First-principles data

S<sub>2</sub>Se<sub>6</sub>Sn<sub>2</sub>TaTi in Pm by SOGGA → theoretical band gap E<sub>g</sub> 0.00 eV
Yb3Co in Pnma, (100) surface, 10.7 Å film by HSE06 → theoretical band gap E<sub>g</sub> 0.00 eV
BeAg2SiTe4 in Fmm2 by LDA → theoretical band gap E<sub>g</sub> 0.00 eV
AuCuGe<sub>2</sub>Sr in I-4m2 by HSEsol → theoretical band gap E<sub>g</sub> 0.00 eV
Ca2Nb2O7 in C2/m, (110) surface, 10.9 Å film by HSE06 → theoretical band gap E<sub>g</sub> 5.62 eV; vs experiment: bulk Ca2Nb2O7 (phase not stated): band gap 4.3 eV (powder)
CaPb<sub>2</sub>Te<sub>3</sub>, (010)-cut slab, approx. thickness 10 Å, Sr instead of the outermost Ca by HISS → theoretical band gap E<sub>g</sub> 1.62 eV
SrPtAuAl5 in Imm2, (100) surface, 4.1 Å film by r²SCAN → theoretical band gap E<sub>g</sub> 0.00 eV
BrClGe<sub>2</sub>O<sub>2</sub>Zn in P-1 by HSE06 → theoretical band gap E<sub>g</sub> 3.38 eV
Ge<sub>5</sub>Si(010) surface in P2<sub>1</sub>/m, H-terminated 4.0 Å slab by r²SCAN → theoretical band gap E<sub>g</sub> 2.30 eV
AuInLaZn<sub>2</sub>(100) surface in I-4m2, thickness t = 6.5 Å by r²SCAN → theoretical band gap E<sub>g</sub> 0.00 eV
PdAu2Al6 in Immm, (001) surface, 19.0 Å film by HSEsol+SOC → theoretical band gap E<sub>g</sub> 0.00 eV
Au<sub>3</sub>Bi<sub>2</sub>Sn in Fmmm by PBEsol → theoretical band gap E<sub>g</sub> 0.00 eV